Formula, Space group, Case, Functional, Calculated band gap [eV], experiment
orthorhombic HfNb2Mo3, No. 65, using the TaNb2Mo3 cell parameters, mBEEF, 0.00, -
Y2C electride, No. 166, "under biaxial strain of +1.6% in the (0001) plane, other dimensions fixed", GGA-PBEsol, 0.00, "unstrained Y2C (R-3m): band gap 0 eV (metallic, no gap)"
hexagonal KZnP, No. 194, -, GGA-PBEsol, 0.92, -
trigonal In3TeIS, No. 156, using the In3TeSeS cell parameters, HSE, 0.00, -
hexagonal Sc2SbBi, No. 194, (0001) plane strained biaxially by +1%, HSE, 0.00, -
cubic PtFe2, No. 225, -, HSE12s, 0.00, -
HfRuIrIn, F-43m, -, HSE03, 0.00, -
Ba6ZrS8, Fm-3m, -, HSE, 3.17, -